DFT results

compound; symmetry; theory; E_f [eV atom⁻¹]
Sr2ZnIrO6; #2; r2SCAN; -2.0
Mg2Rh5ZnSi2; #127; r2SCAN; -0.7
Ti4CN2; #63; r2SCAN; -1.4
TiAgAu2; #123; r2SCAN; -0.3
ScZrCu10; #47; r2SCAN; -0.1
K2UZrS6; #14; r2SCAN+rVV10; -1.5
Y2Mg2Ru; #139; r2SCAN; -0.2
Mg2NF; #166; r2SCAN; -1.9
La2Mg5Zn12; #166; r2SCAN; -0.2
CaPbSn2S4; P2/m; r2SCAN+rVV10; -1.0
SrMg3Pd; #11; r2SCAN; -0.3
Na15Sn4; #220; r2SCAN; -0.2